DFT results

Within DFT-HSE06, Ti2PtSiGe (I4/m) (remark: doubtful: it includes the strain energy of another functional's geometry) is found to have a configurational energy (Pmc21 ordering taken as zero) of 9.434 meV/atom.
Within DFT-r2SCAN, orthorhombic CdMgS₂ (Pmn2₁) is found to have a configurational energy (Pmc21 ordering taken as zero) of 1.477 meV/atom.
orthorhombic Ca₂GeMg₂Si (Pmn2₁) was studied in DFT-HSE06, where its configurational energy (Pmc21 ordering taken as zero) equals 0.078 meV/atom.
Within r2SCAN+rVV10, orthorhombic Co₂CuNbTi (Ama2) (remark: doubtful: it includes the strain energy of another functional's geometry) is found to have a configurational energy (Pmc21 ordering taken as zero) of -2.584 meV/atom.
orthorhombic CdMgTe₂ (Pmn2₁) was studied in SevenNet-0+D3(BJ) (machine-learned potential), where its configurational energy (Pmc21 ordering taken as zero) equals -0.403 meV/atom.
Within DFT-r2SCAN, orthorhombic MgSe₂Zn (Pmn2₁) is found to have a configurational energy (Pmc21 ordering taken as zero) of 0.073 meV/atom.